First-principles data

| crystal | case | theory | remark | result |
|---|---|---|---|---|
| hydroxylated (-111) surface of monoclinic HfO$_{2}$ with 2.3 terminal and 2.3 bridging OH groups per nm² | Cl atom (in Cl5W; bonded to W; Cl-W 2.28 Å; one of 2 alike) of reacted WCl6 (split into Cl5W (on Hf and O) and Cl (on Hf)), adsorbed at a surface density of 0.76 × 10¹⁴ per cm² | PBEsol ΔSCF on r2SCAN+rVV10 geometries | its lab check passed, but had no case like this; other products may be lower; less sure, as electrons probably drifted into a level that the hole pulls down | binding energy E$_{b}$ of the chlorine 2p3/2 level with respect to the vacuum level of the surface without adsorbates (calibrated to one measured line) 204.34 eV |
| clean β-Ga$_{2}$O$_{3}$(010) surface | Cl atom (in Cl4Ta; bonded to Ta, and to Ga of the surface; Cl-Ta 2.71 Å, Cl-surface Ga 2.26 Å) of reacted TaCl5 (split into Cl4Ta (on Ga and O) and Cl (on Ga)), adsorbed at a surface density of 0.73 × 10¹⁴ per cm² | HSE06 ΔSCF on r2SCAN+rVV10 geometries | its lab check passed, but had no case like this; the surface is metastable, as it has a lower form; other products may be lower | binding energy E$_{b}$ of the chlorine 2p3/2 level with respect to the vacuum level of the surface without adsorbates (calibrated to one measured line) 204.95 eV |
| clean W(110) | Cl atom (bonded to 3 W of the surface; one of 2 alike) of the adsorbed product of the step WCl4* → WCl3* + Cl* (earlier: WCl5 dissociates at its bond to Cl), adsorbed at a surface density of 0.88 × 10¹⁴ per cm² | PBEsol ΔSCF on r2SCAN+rVV10 geometries | its lab check passed, but had no case like this; the product may have lower forms | BE(Cl 2p3/2) relative to the Fermi edge with single-line experimental calibration 199.66 eV |
| Si0.5Ge0.5(100)-(2×1), with one H on each dimer atom | Cl atom (in Cl3Ti; bonded to Ti; one of 3 alike) of the adsorbed product of the step Si-H* + TiCl4 → Si-TiCl3* + HCl, coverage 0.82 per nm² | HSE06 ΔSCF on r2SCAN+rVV10 geometries | its lab check passed, but had no case like this; one random arrangement of the alloy; the product may have lower forms; less sure, as electrons probably drifted into a level that the hole pulls down | binding energy E$_{b}$ of the chlorine 2p3/2 level with respect to the vacuum level of the surface without adsorbates (calibrated to one measured line) 203.90 eV |
| bare Ir(111) | Cl atom (in Cl3Mo; bonded to Mo) of the adsorbed product of the step MoCl4* → MoCl3* + Cl* (earlier: MoCl5 dissociates at its bond to Cl), coverage 0.98 per nm² | r2SCAN ΔSCF on r2SCAN+rVV10 geometries | its lab check passed, but had no case like this; the product may have lower forms; a charge-transfer final state, so the main line may lie higher | BE(Cl 2p3/2) relative to the Fermi edge with single-line experimental calibration 197.37 eV |
| bare (-111) surface of monoclinic ZrO$_{2}$ | Cl atom (bonded to Ti) of intact adsorbed TiCl4, adsorbed at a surface density of 0.75 × 10¹⁴ per cm² | HSE06 ΔSCF on r2SCAN+rVV10 geometries | its lab check passed, but had no case like this | binding energy E$_{b}$ of the chlorine 2p3/2 level with respect to the vacuum level of the surface without adsorbates (calibrated to one measured line) 204.25 eV |
| structurally distorted (100)-oriented cubic TaN with a bare surface | Cl atom (bonded to Si) of intact adsorbed Si2Cl6, adsorbed at a surface density of 0.65 × 10¹⁴ per cm² | r2SCAN ΔSCF on r2SCAN+rVV10 geometries | its lab check passed, but had no case like this; the thin slab distorts; the surface is metastable, as it has a lower form; partly dissociated, with a bond stretched by over 18%; the slab is probably too thin, so it may be 0.4 eV off; a charge-transfer final state, so the main line may lie higher | BE(Cl 2p3/2) relative to the Fermi edge with single-line experimental calibration 199.84 eV |
| pristine C54 TiSi$_{2}$(001) | Cl atom (bonded to Ti of the surface; one of 2 alike) of reacted MoCl5 (split into Cl3Mo (on Si and Ti) and 2 × Cl (on Ti)), adsorbed at a surface density of 0.64 × 10¹⁴ per cm² | r2SCAN ΔSCF on r2SCAN+rVV10 geometries | its lab check passed, but had no case like this; the thin slab distorts; the surface is metastable, as it has a lower form; may be in another magnetic state; other products may be lower | BE(Cl 2p3/2) relative to the Fermi edge with single-line experimental calibration 197.71 eV |
| Si(111), with one Cl on each top Si atom | surface Cl atom (bonded to Si of the adsorbate; 3.0 Å above the adsorbate-free surface's top heavy atom) beside reacted Si2H6 (split into SiH3 (on Si) and ClH3Si (with Cl from the slab, with no bond to the surface)), coverage 0.87 per nm² | PBEsol ΔSCF on r2SCAN+rVV10 geometries | its lab check passed, but had no case like this; other products may be lower | binding energy E$_{b}$ of the chlorine 2p3/2 level with respect to the vacuum level of the surface without adsorbates (calibrated to one measured line) 205.20 eV |
| bare GaN(10-10) | Cl atom (bonded to Ta, and to Ga of the surface; one of 4 alike) of intact adsorbed TaCl5, coverage 1.01 per nm² | r2SCAN ΔSCF on r2SCAN+rVV10 geometries | its lab check passed, but had no case like this; partly dissociated, with a bond stretched by over 18% | binding energy E$_{b}$ of the chlorine 2p3/2 level with respect to the vacuum level of the surface without adsorbates (calibrated to one measured line) 204.06 eV |
| amorphous SiO2 with 4.1 F per nm² | Cl atom (bonded to Al) of intact adsorbed AlMe2Cl, coverage 0.69 per nm² | r2SCAN ΔSCF on r2SCAN+rVV10 geometries | its lab check passed, but had no case like this; one small patch, and a learned potential made the glass; the surface is metastable, as it has a lower form; at best metastable, as a reacted form is lower | binding energy E$_{b}$ of the chlorine 2p3/2 level with respect to the vacuum level of the surface without adsorbates (calibrated to one measured line) 204.45 eV |
| SiO$_{2}$/Si(110) stack | added Cl atom (bonded to 1 Si at 2.03 Å; 2.4 Å into the amorphous SiO2 from the interface) at a Si dangling bond (backed by two O and one Si) with added Cl (charge 0; 1.8 Å into the amorphous SiO2 from the interface) in a stack | r2SCAN ΔSCF on HSE06 geometries | atoms' shifts narrowly missed their lab check; one small model of the interface | Cl 2p3/2 BE (vs. Si VBM, calibrated to one measured peak) 199.03 eV |
| bare TiN(100) surface | Cl atom (bonded to Ti of the surface) of the adsorbed product of the step AlCl3 → AlCl2* + Cl*, adsorbed at a surface density of 0.86 × 10¹⁴ per cm² | RPBE ΔSCF on r2SCAN+rVV10 geometries | its lab check passed, but had no case like this; the product may have lower forms | BE(Cl 2p3/2) relative to the Fermi edge with single-line experimental calibration 197.96 eV |
| bare amorphous Al2O3 | Cl atom (in ClH2Si; bonded to Si) of reacted SiH2Cl2 (split into ClH2Si (on O) and Cl (on Al)), coverage 0.90 per nm² | HSE06 ΔSCF on r2SCAN+rVV10 geometries | its lab check passed, but had no case like this; one small patch, and a learned potential made the glass; other products may be lower | binding energy E$_{b}$ of the chlorine 2p3/2 level with respect to the vacuum level of the surface without adsorbates (calibrated to one measured line) 205.95 eV |
| m-ZrO$_{2}$(010) with TiN(001) top and bottom electrodes and 5.5 additional O atoms per nm² | added Cl atom (bonded to 5 Ti at 2.45 to 2.50 Å; in the electrode's outer plane) at Cl on N's site (in the electrode's outer plane) in a stack | r2SCAN ΔSCF | atoms' shifts narrowly missed their lab check; one small model of the interface; the oxide's binding energies are probably too high | Cl 2p3/2 XPS peak position in binding energy (E$_{F}$ = 0, calibrated to one measured peak) 200.31 eV |
| clean Co(0001) | Cl atom (bonded to 3 Co of the surface) of the adsorbed product of the step WCl5 → WCl4* + Cl*, adsorbed at a surface density of 1.19 × 10¹⁴ per cm² | r2SCAN ΔSCF on r2SCAN+rVV10 geometries | its lab check passed, but had no case like this; the program warned about the relaxation's electronic state; the product may have lower forms | BE(Cl 2p3/2) relative to the Fermi edge with single-line experimental calibration 198.57 eV |
| bare Ge(100) p(2×2) surface with tilted dimers | Cl atom (bonded to Zr; one of 3 alike) of intact adsorbed ZrCl4, adsorbed at a surface density of 0.78 × 10¹⁴ per cm² | HSE06 ΔSCF on r2SCAN+rVV10 geometries | its lab check passed, but had no case like this | binding energy E$_{b}$ of the chlorine 2p3/2 level with respect to the vacuum level of the surface without adsorbates (calibrated to one measured line) 203.21 eV |
| bare hexagonal La2O3(0001) | Cl atom (in ClH2Si; bonded to Si, and to La of the surface) of reacted SiH2Cl2 (split into ClH2Si (on La and O) and Cl (on La)), coverage 0.83 per nm² | r2SCAN ΔSCF on r2SCAN+rVV10 geometries | its lab check passed, but had no case like this; other products may be lower; a little less sure, as it converged slowly | binding energy E$_{b}$ of the chlorine 2p3/2 level with respect to the vacuum level of the surface without adsorbates (calibrated to one measured line) 204.36 eV |
| hydroxyl-terminated wurtzite ZnO(0001) with bridging OH at a surface density of 5.6 nm⁻² | Cl atom (bonded to Si; one of 2 alike) of intact adsorbed SiHCl3, adsorbed at a surface density of 0.92 × 10¹⁴ per cm² | HSE06 ΔSCF on r2SCAN+rVV10 geometries | its lab check passed, but had no case like this; the slab has an unscreened polarization field; the slab's own field lowers the top's lines by roughly 0.2 eV against the substrate's; at best metastable, as a reacted form is lower; a bond of the surface opens | binding energy E$_{b}$ of the chlorine 2p3/2 level with respect to the vacuum level of the surface without adsorbates (calibrated to one measured line) 202.59 eV |
| bare Ti(0001) | Cl atom (bonded to 3 Ti of the surface) of the adsorbed product of the step MoCl5 → MoCl4* + Cl*, coverage 0.84 per nm² | RPBE ΔSCF on r2SCAN+rVV10 geometries | its lab check passed, but had no case like this; the product may have lower forms | BE(Cl 2p3/2) relative to the Fermi edge with single-line experimental calibration 199.62 eV |
| bare anatase TiO2(101) | Cl atom (bonded to Zr) of intact adsorbed ZrCl4, coverage 0.86 per nm² | HSE06 ΔSCF on r2SCAN+rVV10 geometries | its lab check passed, but had no case like this | binding energy E$_{b}$ of the chlorine 2p3/2 level with respect to the vacuum level of the surface without adsorbates (calibrated to one measured line) 203.47 eV |
| AlN(0001), with three F for every four top Al atoms | Cl atom (bonded to Si) of intact adsorbed SiCl4, coverage 1.00 per nm² | r2SCAN ΔSCF on r2SCAN+rVV10 geometries | its lab check passed, but had no case like this; the slab has an unscreened polarization field; the slab's own field lowers the top's lines by roughly 0.55 eV against the substrate's; at best metastable, as a reacted form is lower; a bond of the surface opens | binding energy E$_{b}$ of the chlorine 2p3/2 level with respect to the vacuum level of the surface without adsorbates (calibrated to one measured line) 206.97 eV |
| am-InGaZnO$_{4}$ with a surface OH concentration of 6.9 per nm² | Cl atom (in ClH2OSi; bonded to Si; accepting an H bond from O) of the adsorbed product of the step O-SiHCl2* + H2O → O-SiHCl(OH)* + HCl (earlier: SiHCl3 binds at O-H and loses Cl as HCl), adsorbed at a surface density of 0.86 × 10¹⁴ per cm² | r2SCAN ΔSCF on r2SCAN+rVV10 geometries | its lab check passed, but had no case like this; one small patch, and a learned potential made the glass; the surface is metastable, as it has a lower form; the product may have lower forms | binding energy E$_{b}$ of the chlorine 2p3/2 level with respect to the vacuum level of the surface without adsorbates (calibrated to one measured line) 204.43 eV |
| clean Ni(111) | Cl atom (in ClMoO2; bonded to Mo) of reacted MoO2Cl2 (split into ClMoO2 (on Ni) and Cl (on Ni)), adsorbed at a surface density of 1.20 × 10¹⁴ per cm² | r2SCAN ΔSCF on r2SCAN+rVV10 geometries | its lab check passed, but had no case like this; other products may be lower | BE(Cl 2p3/2) relative to the Fermi edge with single-line experimental calibration 198.47 eV |